HSE06 on r²SCAN geometries predicts that an O atom (bonded to 1 Ga and 2 Zn; to 1 Ga and 3 Zn without the defect; 3.12 Å from the defect) at an O vacancy holding one H (charge -1; as H on metal; the missing O was bonded to 2 In and 1 Ga; nearest metals Zn at 1.5 Å, In at 1.9 Å, Zn at 2.1 Å, Zn at 2.6 Å and Ga at 3.0 Å) in InGaZnO4 quenched into the amorphous state at 270 K ps⁻¹ (remark: such values missed their lab check; a learned potential made the glass; metals trap two of the electrons, and in HSE06 such forms are almost never as stable as charge +1; includes a lasting rearrangement of the glass; the sign means little, as η is near 1) has a ¹⁷O quadrupole coupling constant (C_Q) of 3.83 MHz.
LAK on r²SCAN geometries gives an O atom (bonded to 4 Ga; 3.54 Å from the defect) at interstitial H (charge -1; as a hydroxyl; nearest metals Ga at 2.4 Å, In at 2.5 Å, In at 2.8 Å, Ga at 2.9 Å and Ga at 3.0 Å) in amorphous In-Ga oxide (In:Ga = 1:2) (remark: such values missed their lab check; a learned potential made the glass; it may ionize in a larger cell; metals trap two of the electrons, and in HSE06 such forms are almost never as stable as charge +1) a ¹⁷O quadrupole coupling constant (C_Q) of 1.83 MHz.